Simulation summary

SiO2/Si3N4 stack, Si atom (bonded to 4 N at 1.66 to 1.74 Å; 3.1 Å from the defect's centre; 6.8 Å into the amorphous Si3N4 from the interface) at an N vacancy (charge -3; 4.6 Å into the amorphous Si3N4 from the interface) in a stack | r2SCAN ΔSCF on HSE06 geometries (remark: atoms' shifts narrowly missed their lab check; one small model of the interface; atoms move off their sites; the frozen core made Si's shifts 12% too large in test molecules) | core-level Si 2p binding-energy shift (relative to the mean line inside the amorphous Si3N4 without the defect): -2.44 eV
HCl on Si-H-terminated α-cristobalite SiO2(101) (4.9 Si-H per nm²), molecularly adsorbed at 0.61 per nm² | HSE06-D3//r2SCAN+rVV10 (remark: not checked against measurements) | adsorption energy (negative if bound): -0.27 eV